{"compound": "diamond-cubic Ge", "system": "point defect V_Ge, overall spin moment 2 μB when the defect charge is -2, 1 μB when it is -3", "method": "HISS", "remark": "the spin is unsure; such values missed their lab check", "E_em for electron capture at q = -2 (vertical, if radiative) [eV]": 0.16, "Franck-Condon photoionization energy for electron release from charge -3 [eV]": 0.36, "vertical emission energy for radiative hole capture at charge state -3 [eV]": 0.70, "Franck-Condon photoionization energy for hole release from charge -2 [eV]": 0.90}
{"compound": "potassium interstitial in amorphous La2Si2O7", "system": "q = +1, cell-to-cell mean", "method": "HSE06 on r2SCAN geometries", "remark": "not checked against measurements; a learned potential made the glass", "activation barrier for moving 10 Å from the ground-state site [eV]": 1.98}
{"compound": "the reaction CH3CH2CH* → CH3CH2C* + H* on Co(0001)", "method": "rev-vdW-DF2", "remark": "not checked against measurements", "reaction energy with each species adsorbed separately [eV]": -0.59}
{"compound": "clean TiN(100) surface", "system": "surface Ti atom (bonded to 5 N, and to F of the adsorbate; 0.1 Å above the adsorbate-free surface's top heavy atom; one of 2 alike) beside reacted octafluorocyclobutane (split into C4F6 (on Ti) and 2 × F (on Ti)), adsorbate coverage of 0.86 per nm²", "method": "PBEsol ΔSCF on r2SCAN+rVV10 geometries", "remark": "its lab check passed, but had no case like this; other products may be lower", "binding energy offset of the titanium 2p3/2 photoemission peak from the substrate's own peak [eV]": 0.72}
{"compound": "amorphous TiO2 surface with an OH density of 4.1 nm⁻²", "system": "MoCl5 adsorbed, supercell area of 1.46 nm²", "method": "optB88-vdW//r2SCAN+rVV10", "remark": "not checked against measurements; includes a surface proton's move; one patch of a glass that a learned potential made", "adsorption energy for molecular (undissociated) adsorption, negative if favorable [eV]": -1.39}
{"compound": "4H-SiC", "space_group": "No. 186", "system": "point defect Ta_i, 4H polytype, charge 0, spin 1/2, about C3v symmetry, nucleus: Ta with 6 C at 2.19 to 2.36 Å and 6 Si at 2.25 to 2.48 Å, part of the defect and with the most spin", "method": "HSE06", "remark": "transition-metal guests' couplings missed their lab check; much of the isotropic part may be the PAW potential's error; the PAW potential made test molecules' isotropic parts too large; the orbital term is left out, and may be large; the isotropic part lacks core polarization; in a test radical the isotropic part was over 25% off the all-electron value", "isotropic hyperfine interaction parameter for tantalum-181 [MHz]": -153}
{"compound": "(11-20) surface of α-AlF3", "system": "reaction AlH2* + F* + H2(g) → AlH3* + HF(g) at a top Al atom (originally bonded to 5 F), cell area 1.39 nm²", "method": "ωB97M-V//r2SCAN+rVV10", "remark": "not checked against measurements; a state may be metastable", "ΔE_rxn for the ligand-uptake step [eV]": 2.25}
{"compound": "B–Cl bond scission of BCl* to B* + Cl* over Rh(111)", "method": "RPBE//rev-vdW-DF2", "forward barrier E_a,fwd, referenced to the adsorbed reactant [eV]": 1.33}
{"compound": "gas-phase ion-pair formation e⁻ + AlMe2(NH3) → AlMe2⁻ + NH3⁺ + e⁻", "method": "PBE0-D3(BJ)//ωB97X-D3(BJ)", "remark": "not checked against measurements", "0 K thermochemical limit for the reaction [eV]": 10.10}
{"compound": "gas-phase dissociation ZrCl2(NMe2)2 → ZrCl2(NMe2) + NMe2", "method": "ωB97M-V//ωB97X-D3(BJ)", "remark": "not checked against measurements", "bond dissociation energy at 0 K [eV]": 3.78}
{"compound": "beta-MoSi2", "space_group": "No. 180", "system": "point defect As_i, μ_i = μ_i(pure element) for every species", "method": "r2SCAN with HSE06 band edges", "remark": "an unsure finite-size correction; a lower state may be missing; not checked against measurements", "E_form (E_F at midgap) [eV]": 9.38, "lowest-formation-energy charge state at midgap [e]": -1}
{"compound": "monoclinic HfO2", "system": "Sn_Hf–V_O center, charge state 0, at the O site coordinated by 3 Hf at 2.04–2.14 Å", "method": "r2SCAN", "Q_O (Bader, single atom at r = 2.9 Å from the defect centre) [e]": -1.31, "mean Bader charge on 2 O atoms at 3.0 Å from the defect centre [e]": -1.31, "mean Bader charge on 3 O atoms at 3.1 Å from the defect centre [e]": -1.36, "Q_O (Bader, single atom at r = 3.5 Å from the defect centre) [e]": -1.32, "Q_Hf (Bader, single atom at r = 3.8 Å from the defect centre) [e]": 2.65, "Q_O (Bader, single atom at r = 3.9 Å from the defect centre) [e]": -1.36}